DFT results

LaMoO$_{4}$ in C2/c, No. 15; r2SCAN+U; density: 6.01 g/cm3; energy relative to competing phases: 10 meV per atom
Zn$_{3}$In$_{2}$F$_{8}$ in R$\bar{3}$m, No. 166; DFT (r2SCAN); density: 4.15 g/cm3; energy relative to competing phases: 47 meV per atom; cohesive energy E$_{c}$: 3.57 eV per atom
Ag$_{2}$CuSbS$_{4}$ in I$\bar{4}$2m, No. 121; DFT (r2SCAN); density: 4.91 g/cm3; energy relative to competing phases: 33 meV per atom; cohesive energy E$_{c}$: 3.20 eV per atom; electronic DOS g(E$_{F}$): 0.00 per eV per atom
ordered Sn$_{0.875}$Si$_{0.125}$O$_{2}$ in Immm, No. 71; DFT (r2SCAN); density: 6.69 g/cm3; energy relative to competing phases: 71 meV per atom; cohesive energy E$_{c}$: 4.98 eV per atom
beta-Mn-type Mo$_{3}$Al$_{2}$C; DFT (r2SCAN); density: 7.30 g/cm3; energy relative to competing phases: 61 meV per atom; cohesive energy E$_{c}$: 5.48 eV per atom; electronic DOS g(E$_{F}$): 0.61 per eV per atom
Ir16Ga48Cl in Fmmm, no spin; DFT (r2SCAN); density: 9.45 g/cm3; cohesive energy E$_{c}$: 4.24 eV per atom; electronic DOS g(E$_{F}$): 0.127 per eV per atom
CaNiIn$_{4}$ in Pmma, No. 51; DFT (r2SCAN); density: 6.87 g/cm3; energy relative to competing phases: 59 meV per atom; cohesive energy E$_{c}$: 3.05 eV per atom; electronic DOS g(E$_{F}$): 0.37 per eV per atom
rutile titania; r2SCAN+rVV10; density: 4.28 g/cm3; cohesive energy E$_{c}$: 6.91 eV per atom; vs experiment: density = 4.17 g/cm³ (rutile, given as specific gravity), cohesive energy = 458 kcal/mol (rutile)
Th$_{3}$IrSe$_{2}$ in C2/m, No. 12; DFT (r2SCAN); density: 10.53 g/cm3; energy relative to competing phases: -15 meV per atom; cohesive energy E$_{c}$: 6.58 eV per atom; electronic DOS g(E$_{F}$): 0.46 per eV per atom
Y$_{11}$OsF$_{36}$ in P1, No. 1; DFT (r2SCAN); density: 5.60 g/cm3; energy relative to competing phases: 85 meV per atom; cohesive energy E$_{c}$: 5.95 eV per atom
WS5 in Cmcm; rev-vdW-DF2; density: 4.67 g/cm3; electronic DOS g(E$_{F}$): 0.49 per eV per atom
Hf$_{2}$TiNbO in P4/mmm, No. 123, no spin; DFT (r2SCAN); density: 10.29 g/cm3; cohesive energy E$_{c}$: 6.42 eV per atom; electronic DOS g(E$_{F}$): 0.521 per eV per atom
Sr$_{4}$BiV$_{6}$MoO$_{22}$ in P1, No. 1; DFT (r2SCAN); density: 4.60 g/cm3; energy relative to competing phases: 33 meV per atom; cohesive energy E$_{c}$: 5.84 eV per atom
Hf$_{3}$Ru$_{4}$In in R$\bar{3}$m, No. 166; DFT (r2SCAN); density: 13.14 g/cm3; energy relative to competing phases: 2 meV per atom; cohesive energy E$_{c}$: 6.55 eV per atom; electronic DOS g(E$_{F}$): 0.46 per eV per atom
ZrTiW4 in F-43m; DFT (r2SCAN); density: 13.55 g/cm3; energy relative to competing phases: 65 meV per atom; cohesive energy E$_{c}$: 7.08 eV per atom; electronic DOS g(E$_{F}$): 0.38 per eV per atom
LiMoS$_{2}$ in P$\bar{1}$, No. 2; DFT (r2SCAN); density: 4.50 g/cm3; energy relative to competing phases: 12 meV per atom; cohesive energy E$_{c}$: 4.42 eV per atom
SrSn$_{3}$Se$_{4}$ in Cmmm, No. 65; r2SCAN+rVV10; density: 5.62 g/cm3; energy relative to competing phases: 60 meV per atom; cohesive energy E$_{c}$: 3.77 eV per atom
PbCuAsO4 in P-1; DFT (r2SCAN); density: 6.34 g/cm3; energy relative to competing phases: 5 meV per atom; cohesive energy E$_{c}$: 4.22 eV per atom
Cu15Mg8CrO32 in C2/m; r2SCAN+U; density: 4.63 g/cm3; energy relative to competing phases: 132 meV per atom
Hg2CdSe3 in Imm2; r2SCAN+rVV10; density: 7.21 g/cm3; energy relative to competing phases: 20 meV per atom; cohesive energy E$_{c}$: 2.21 eV per atom; electronic DOS g(E$_{F}$): 0.00 per eV per atom
wurtz-stannite Ag$_{2}$HgGeS$_{4}$ in Pmn2$_{1}$, No. 31; DFT (r2SCAN); density: 5.53 g/cm3; energy relative to competing phases: -6 meV per atom; cohesive energy E$_{c}$: 3.02 eV per atom; vs experiment: Ag2HgGeS4 (orthorhombic): density = 5.629 g/cm³ (X-ray density)
ThGe in Fm$\bar{3}$m, No. 225; DFT (r2SCAN); density: 8.95 g/cm3; energy relative to competing phases: -157 meV per atom; cohesive energy E$_{c}$: 5.81 eV per atom; electronic DOS g(E$_{F}$): 0.23 per eV per atom; vs experiment: density = 9.17 g/cm³ (NaCl type, X-ray)
yttrium oxyselenide in P$\bar{3}$m1, No. 164; DFT (r2SCAN); density: 5.54 g/cm3; energy relative to competing phases: -87 meV per atom; cohesive energy E$_{c}$: 6.71 eV per atom
Na$_{2}$Se$_{2}$O$_{7}$ in P$\bar{1}$, No. 2; r2SCAN+rVV10; density: 3.51 g/cm3; energy relative to competing phases: -12 meV per atom; cohesive energy E$_{c}$: 3.71 eV per atom
NaLa$_{12}$Ag$_{3}$Ge$_{4}$S$_{28}$ in P3, No. 143; r2SCANh; density: 4.78 g/cm3; energy relative to competing phases: 10 meV per atom
Pd$_{4}$Ge in Cmmm, No. 65; DFT (r2SCAN); density: 10.47 g/cm3; energy relative to competing phases: 29 meV per atom; cohesive energy E$_{c}$: 4.39 eV per atom; electronic DOS g(E$_{F}$): 0.38 per eV per atom
In$_{2}$TeS$_{2}$ in I4$_{1}$md, No. 109; r2SCAN+rVV10; density: 4.52 g/cm3; energy relative to competing phases: 35 meV per atom; cohesive energy E$_{c}$: 3.41 eV per atom
Mg$_{6}$NiO$_{8}$ in Fm$\bar{3}$m, No. 225; r2SCAN+U; density: 3.82 g/cm3; energy relative to competing phases: -15 meV per atom
NaLaPb$_{2}$ in P4/mmm, No. 123; DFT (LDA); density: 8.66 g/cm3; energy relative to competing phases: -6 meV per atom; electronic DOS g(E$_{F}$): 0.41 per eV per atom
NiGa$_{7}$Si$_{8}$O$_{28}$ in P1, No. 1; PBE0; density: 4.17 g/cm3; energy relative to competing phases: 72 meV per atom
LaMgSi in I4/mmm, No. 139; DFT (r2SCAN); density: 4.25 g/cm3; energy relative to competing phases: 24 meV per atom; cohesive energy E$_{c}$: 4.02 eV per atom; electronic DOS g(E$_{F}$): 0.41 per eV per atom
Cs3Sb2Br9 in P-3m1; r2SCAN+rVV10; density: 4.41 g/cm3; energy relative to competing phases: -34 meV per atom; cohesive energy E$_{c}$: 2.87 eV per atom